First-principles data

near-interfacial V_O defect with one S atom added, a-HfO$_{2}$ on a-InGa$_{3}$Zn$_{2}$O$_{8}$, at a depth of 0.7 Å in amorphous InGa$_{3}$Zn$_{2}$O$_{8}$ from interface 1
functional: r²SCAN
remark: one site in one model; a metastable level in HSE06; the glass itself may hold the carrier; includes a wider rearrangement of the stack; the same calculation in HSE06 missed its lab check
defect level (+1/0) above E$_{V}$ of a-InGa$_{3}$Zn$_{2}$O$_{8}$: 0.81 eV

interstitial O near the interface of amorphous Al2O3 on amorphous InGa3Zn2O8, 1.6 Å into the amorphous InGa3Zn2O8 from interface 2, bonded to 1 O at charge +2, bonded to 2 Ga + 1 Zn at charge -2
functional: HISS
remark: one site in one model; includes a wider rearrangement of the stack; not converged with the cell's size; the same calculation in HSE06 missed its lab check
defect level (+2/+1) above E$_{V}$ of a-InGa$_{3}$Zn$_{2}$O$_{8}$: 1.68 eV